SnMo6Se8 [R-3] | DFT (r2SCAN) | Wulff shape elongation 1 | equilibrium crystal shape (ECS) flatness 1 | area fraction of the dominant facet family in the Wulff shape 72 % | weighted surface energy of the Wulff shape 0.34 J m-2 | 5 nm particle formation energy -0.510 eV per atom | particle sphericity from the Wulff construction 0.88